DFT results

La$_{2}$NiSnO$_{6}$ (P2$_{1}$/c, no. 14) was studied in r2SCAN, where its site magnetic moment (max.) equals 1.65 μB, its magnetization equals 0.00 T and its energy of the lowest non-ferromagnetic order relative to the ferromagnetic state equals -8 meV per magnetic atom.

Within r2SCAN, Ca2Au2In (C2/c) is found to have a net spin moment of 0.0 μB per atom.

Within r2SCAN, Sr$_{4}$MnBi$_{3}$O (P4/nmm, no. 129) is found to have a ΔH$_{f}$ of -1.3 eV per atom.

Within r2SCAN, Ca(BH4)2 (P42/m) is found to have a ΔH$_{f}$ of -0.4 eV per atom.

GdCuPb (P6$_{3}$mc, no. 186) was studied in r2SCAN, where its calculated density equals 10.37 g/cc, its energy relative to the most stable decomposition products equals 19 meV per atom, its cohesive energy E$_{c}$ equals 4.05 eV per atom and its electronic density of states at the Fermi level N(E$_{F}$) equals 0.11 per eV per atom.

Within r2SCAN+rVV10, EuBrCl (Pnma, no. 62) is found to have a site magnetic moment (max.) of 6.88 μB, a magnetization of 1.04 T and an energy of the lowest non-ferromagnetic order relative to the ferromagnetic state of 1 meV per magnetic atom.

Te$_{4}$O$_{11}$F$_{2}$ (C2, no. 5) was studied in r2SCAN, where its net spin moment equals 0.0 μB per atom.

Within r2SCAN, Li$_{2}$RhIn$_{2}$ (R$\bar{3}$m, no. 166) is found to have a calculated density of 6.77 g/cc, an energy relative to the most stable decomposition products of -12 meV per atom and an electronic density of states at the Fermi level N(E$_{F}$) of 0.35 per eV per atom.

Within r2SCAN, FeCoSi (Imm2, no. 44) is found to have a net spin moment of 1.0 μB per atom.

MnThO$_{3}$ (Pnma, no. 62) was studied in r2SCAN+U, where its calculated density equals 8.41 g/cc and its energy relative to the most stable decomposition products equals 141 meV per atom.

Within r2SCAN+D4, Nb$_{2}$Se$_{3}$S (P3m1, no. 156) is found to have a calculated density of 5.68 g/cc and an electronic density of states at the Fermi level N(E$_{F}$) of 0.34 per eV per atom.

Within r2SCAN, CrN2 (Fd-3m) is found to have a calculated density of 2.16 g/cc, a cohesive energy E$_{c}$ of 4.18 eV per atom and an electronic density of states at the Fermi level N(E$_{F}$) of 0.137 per eV per atom.

MgCuGe (P4/nmm) was studied in r2SCAN, where its ΔH$_{f}$ equals -0.2 eV per atom.

CsNbF6 (R-3) was studied in PBE0, where its ΔH$_{f}$ equals -3.3 eV per atom.

BeFe$_{2}$O$_{4}$ (beryllium ferrite) (Pnma, no. 62) was studied in r2SCAN+U, where its ΔH$_{f}$ equals -2.1 eV per atom.

Within r2SCAN, Mn$_{2}$SnN$_{4}$ (Fd$\bar{3}$m, no. 227) is found to have a site magnetic moment (max.) of 2.60 μB, a magnetization of 0.00 T and an energy of the lowest non-ferromagnetic order relative to the ferromagnetic state of -11.9 meV per magnetic atom.

Within r2SCAN0, Y$_{5}$O$_{4}$F$_{7}$ (Aem2, no. 39) is found to have a ΔH$_{f}$ of -4.4 eV per atom.

Within PBE, Y$_{2}$Te$_{3}$ (yttrium(III) telluride) (P2$_{1}$/m, no. 11) is found to have an atomic volume of 37 Å^3/atom.

MnFe2GaO4(OH)4 (P21) was studied in r2SCAN, where its net spin moment equals 0.0 μB per atom.

CoIrGe$_{2}$ (Pmn2$_{1}$, no. 31) was studied in r2SCAN, where its bulk modulus equals 153 GPa.

RbAlSi (C2/m, no. 12) was studied in r2SCAN+rVV10, where its bulk modulus equals 21 GPa.

Within r2SCAN+rVV10, Ca(OH)$_{2}$ (calcium hydroxide) (Fdd2, no. 43) is found to have a ΔH$_{f}$ of -2.0 eV per atom. Measurements on Ca(OH)2 (P-3m1) find a formation enthalpy of -986.09 kJ/mol (single crystal, 298.15 K, solution calorimetry).

Within r2SCAN, Os$_{2}$ReO$_{6}$ (P4$_{2}$/mnm, no. 136) is found to have a calculated density of 11.27 g/cc, an energy relative to the most stable decomposition products of 116 meV per atom, a cohesive energy E$_{c}$ of 5.73 eV per atom and an electronic density of states at the Fermi level N(E$_{F}$) of 0.24 per eV per atom.

Within r2SCAN, Sr$_{2}$MnSbO$_{6}$ (I4/mmm, no. 139) is found to have a net spin moment of 0.4 μB per atom.